Computed values

With rev-vdW-DF2, we obtain for the reaction hfac* + N2H4* → Hhfac* + NH2NH* on Rh(111) (Hhfac: hexafluoroacetylacetone (enol), hfac: hexafluoroacetylacetonate) (remark: this method missed its lab check; the saddle has no imaginary mode on a rigid slab; a lower minimum lies just before the saddle; the top lies below the separated reactants or products) an activation barrier from reactants adsorbed at infinite separation of -0.12 eV.
With r2SCAN-D4//ωB97X-D3(BJ), we obtain for gaseous AlH(NMe2)2 (name: bis(dimethylamido)hydridoaluminium) (remark: not checked against measurements; the ion is at best metastable) an adiabatic electron affinity (AEA) of 0.02 eV and a vertical detachment energy (VDE) of the anion of 0.89 eV.
Calculations on the reaction O-[C5H13O2Si]* + Ru(EtCp)2 → O-Ru(EtCp)* + [C5H13O2Si]EtCp (Ru(EtCp)2 = bis(ethylcyclopentadienyl)ruthenium) at a full inhibitor layer of trimethoxy(propyl)silane (bound by Si(nPr)(OMe)3 + H* → SiC5H13O2* + CH4O; 2.8 per nm²), less one molecule per cell, on amorphous SiO2 surface with an OH density of 4.1 nm⁻² (1.45 nm² slab cell, gas phase at 10 Pa) with transition-state theory on ωB97M-V//r2SCAN+rVV10 (remark: not checked against measurements; from a constrained structure, not a true saddle; one patch of a glass that a learned potential made; the final products' energy is unknown; the slab has a lower form; with estimated vibrations) yield a log10 of the net turnover frequency in s⁻¹ at 150 °C, neglecting competing reactions of -58.0, a log10 of the net turnover frequency in s⁻¹ at 250 °C, neglecting competing reactions of -47.6 and a log10 of the net turnover frequency in s⁻¹ at 350 °C, neglecting competing reactions of -40.4.
With rev-vdW-DF2, we obtain for gaseous AlC6H16N, the monomer of Al2(NiPr2)2H4 (from the crystal with space group C2/c, 2 formula units per primitive cell) a total dipole moment of 1.41 D and a lowest harmonic frequency of 45 1/cm.
Calculations on polar orthorhombic (Pca21) Hf0.5Zr0.5O2 with Ca on 3.12% of the cation sites and compensating vacancies on 1.56% of the O sites ((111) film at -2% biaxial strain, one quasi-random Zr16Hf15CaO63 cell, lowest unconstrained path found for polarization reversal in 32 formula units) with r2SCAN+rVV10 yield a volume per cation site at the transition state of 33.21 Å3 and a calculated band gap (at the transition state) of 4.1 eV.
Calculations on a free-standing (100)-cut membrane of rutile-structured TiO2 (P42/mnm) comprising 6 cationic layers (2×2 cell, with 1 × (O replaced by 2 F) on each face per 54 Å² cell) with one-shot HSE06 on r2SCAN+rVV10 orbitals and geometries (remark: not checked against measurements; these methods wrongly put other TiO2 phases below rutile) yield an energy relative to the bulk rutile (P42/mnm) phase and free HF and H2O at 0 K of 98.0 meV per cation.
With HSE06 on r2SCAN geometries, we obtain for an O atom (bonded to 3 Ga; 2.45 Å from the defect) at an O vacancy (charge 0; the missing O was bonded to 4 Ga; nearest metals Ga at 1.5 Å, Ga at 1.8 Å, Ga at 2.3 Å, Ga at 2.3 Å and Ga at 3.4 Å) in amorphous Ga2O3 (remark: such values missed their lab check; a learned potential made the glass) a NQCC C_Q for ¹⁷O of 4.46 MHz.
Calculations on single Pd atom on freestanding 1T-TiS2 monolayer with one S vacancy in the top S layer (adsorption geometry, approach from the underside) with r2SCAN+rVV10 yield a QTAIM charge of Pd of -0.05 e, a Hirshfeld spin population of Pd, N↑ − N↓ of 0.01 μB, a total spin moment of the cell of 1.98 μB, a minimum Pd–S distance of 2.25 Å and a minimum Pd–Ti distance of 2.72 Å.
Calculations on Ti_W–V_Se complex in free-standing monolayer 2H-WSe2 with DFT-HSE06 (remark: a lower bound, as the guest's own compounds aren't counted; not checked against measurements) yield a neutral-state formation energy at W-rich chemical potentials, with hexagonal close-packed titanium as the Ti source of 1.13 eV and a neutral-state formation energy at Se-rich chemical potentials, with hexagonal close-packed titanium as the Ti source of 0.16 eV.
Calculations on the gas-phase bond fission of Mo(O)H2 yielding MoH2 + O with ωB97M-V//ωB97X-D3(BJ) (remark: not checked against measurements) yield a ΔE_diss(0 K) of 6.34 eV.
Calculations on the recoil ejection of Cl from the surface of initially bare TiN(100), then modified (added Cl: 2.8 per nm²) (kick along the outward normal to the Cl atom, which has 1 Cl-Ti bond to the surface and is outermost, 0.71 nm² cell at 0 K) with r2SCAN molecular dynamics (remark: not checked against measurements; the fragment may still share charge with the slab where its flight was stopped) yield a residual outward Ek of escaped Cl (est., E_recoil = 4.378 eV) of 0.16 eV.
Calculations on an In atom (bonded to 5 O at 2.03 to 2.19 Å) in amorphous In-Ga-Zn-O (In:Ga:Zn = 2:2:1) (defect-free, melt-quenched sample 5) with r2SCAN with semicore states (remark: such values missed their lab check, which had only other elements; a learned potential made the glass) yield an indium-115 quadrupolar coupling C_Q of -246 MHz.
With ωB97X-D3(BJ), we obtain for the gas-phase reaction MoOF4 + SiH3OH → Mo(OSiH3)(OH)F4 (second reactant: a molecular model of a lone silanol, in its smallest model; surface modeled: silica) a q(Mo) (Hirshfeld, product) of 1.10 e.
With HSE06 on r2SCAN geometries, we obtain for a Ga atom (neighbours O at 1.83, 1.86, 1.87, 1.94 and 2.13 Å; nearest metal Ga at 2.91 Å; 5.11 Å from the defect) at an O vacancy (charge +1; the missing O was bonded to 3 Ga; nearest metals Ga at 1.9 Å, Ga at 2.1 Å, Ga at 2.4 Å, Ga at 2.4 Å and Ga at 3.2 Å) in amorphous Ga-Zn-O with Ga:Zn = 5:1 (remark: not checked against measurements; a learned potential made the glass; this method's Ga and In couplings were 30 to 70% too small in two measured radicals; the isotropic part lacks core polarization; this form is never the stable one in HSE06) a ⁶⁹Ga isotropic HFC constant of 29.9 MHz, a ⁶⁹Ga hyperfine tensor principal component with the smallest absolute value of 28.4 MHz, a principal ⁶⁹Ga hyperfine coupling constant of intermediate magnitude of 28.9 MHz and a ⁶⁹Ga hyperfine coupling Azz (largest-magnitude principal value) of 32.5 MHz.
With ωB97M(2)//PBE0-D3(BJ), we obtain for the gas-phase reaction Ru(allyl)2(CO)2 → Ru(allyl)2(CO) + CO (remark: this method missed its lab check) a bond dissociation enthalpy at 298 K of 165.4 kJ mol⁻¹.
Calculations on the gas-phase reaction Mo(C4H6)(CO)4 → Mo(C4H6)(CO)3 + CO (C4H6: butadiene) with r2SCAN-D4//PBE0-D3(BJ) (remark: this method missed its lab check) yield a bond dissociation enthalpy at 298 K of 140.9 kJ mol⁻¹.
Calculations on an isolated pair of neutral B and I atoms (lowest electronic state found, head-on collision, by centre-of-mass energy) with scalar-relativistic PBE0 (remark: not checked against measurements) yield an internuclear separation at closest approach for E = 1 eV of 1.575 Å, an internuclear separation at closest approach for E = 3 eV of 1.509 Å, an internuclear separation at closest approach for E = 10 eV of 1.362 Å, an internuclear separation at closest approach for E = 30 eV of 1.157 Å, an internuclear separation at closest approach for E = 100 eV of 0.872 Å and an internuclear separation at closest approach for E = 300 eV of 0.630 Å.
Calculations on dissociative electron attachment to gas-phase AgCl producing Ag⁻ and Cl with B2GP-PLYP-D3(BJ)//ωB97X-D3(BJ) (remark: not checked against measurements) yield a thermodynamic threshold energy at 0 K of 1.93 eV.
With r2SCAN+rVV10, we obtain for the reaction [CH3O3S]* + Ru(tmm)(CO)3 → [CH3O3S]Ru(tmm)(CO)2* + CO (Ru(tmm)(CO)3 = tricarbonyl(trimethylenemethane)ruthenium) at a full inhibitor layer of methanesulfonic acid (bound by MeSO3H → CH3SO3* + ½ H2; 5.4 per nm²) on pristine Cu(111) (lateral cell area: 1.48 nm²) (remark: not checked against measurements; the reference layer relaxed to a lower form) a reaction energy before product desorption, relative to the separated reactants of 0.95 eV and a ΔE_rxn (separated reactants → separated products) of 1.12 eV.
With DD-r2SCAN, we obtain for Pb replacing Si (Pb_Si) in beta-Si3N4 (total magnetic moment 1 μB for q = -1 and 0 μB for q = -2) (remark: one charge is never the lowest (negative U); it has rearranged away from the named sites; one vibration describes it poorly; from an extrapolated curve; such barriers missed their lab check, and real ones can be far lower) a classical activation energy for hole capture at charge -2, from the CC diagram of 2.30 eV.
Calculations on an O atom (neighbours Zn at 1.86 Å (which has 4 O), In at 2.09 Å (5 O), In at 2.11 Å (6 O); 3.68 Å from the defect) at interstitial H (charge -1; as H on metal; nearest metals In at 1.8 Å, Ga at 2.4 Å, In at 2.6 Å, In at 3.2 Å and Zn at 3.4 Å) in amorphous In-Ga-Zn-O (In:Ga:Zn = 2:1:1) with DFT-r2SCAN (remark: not checked against measurements; a learned potential made the glass; usually not the lowest form at this charge; includes a lasting rearrangement of the glass; without the cell's charged background, about 0.2 eV higher per unit of positive charge; with the core hole its sign may differ) yield an O 1s XPS binding energy shift (initial-state approximation) referenced to the mean of all O sites in the defect-free film of -0.59 eV and an initial-state chemical shift of the O 1s XPS binding energy from the same atom's defect-free value of -0.47 eV.
Calculations on an O atom (neighbours Ga at 1.87 Å (which has 3 O), In at 2.06 Å (5 O), In at 2.15 Å (6 O); 3.54 Å from the defect) at an O vacancy holding one H (charge -1; as H on metal; the missing O was bonded to 2 In, 1 Ga and 1 Zn; nearest metals Ga at 1.9 Å, Zn at 1.9 Å, In at 2.1 Å, In at 2.3 Å and In at 3.7 Å) in amorphous In-Ga-Zn oxide (In:Ga:Zn = 3:1:2) with LAK ΔSCF on r2SCAN geometries (remark: not checked against measurements; a learned potential made the glass; metals trap two of the electrons, and in HSE06 such forms are almost never as stable as charge +1; without the cell's charged background, about 0.2 eV higher per unit of positive charge) yield a ΔBE(O 1s) relative to the O mean in the defect-free film of -0.14 eV.
With DFT-HSE06, we obtain for a missing Si atom (v_Si) in 3C-SiC (3C polytype, charge -1, spin 3/2, about Td symmetry, nucleus: Si with 4 C at 1.88 to 1.89 Å, 4.73 Å from the atom with the most spin, mean of 12 alike) (remark: the isotropic part lacks core polarization) a ²⁹Si HFC Axx (principal value of smallest magnitude) of 0.49 MHz, a ²⁹Si A-tensor principal component of second-largest magnitude of 0.63 MHz and a largest-magnitude principal component of A(²⁹Si) of 0.71 MHz.
Calculations on oxygen trapped by the palladium vacancy in Pd2Si [P-62m] (lowest-energy V_Pd site, O neighbors: 2 Si, incl. E_f(V_Pd), μ_O from O2(g), μ_Pd from pure Pd) with r2SCAN+rVV10 on rescaled r2SCAN geometries (remark: not checked against measurements; the whole cell distorts, so it may depend much on the cell's size) yield a heat of solution without zero-point correction of -0.06 eV and an impurity solution energy after r2SCAN zero-point correction of -0.04 eV.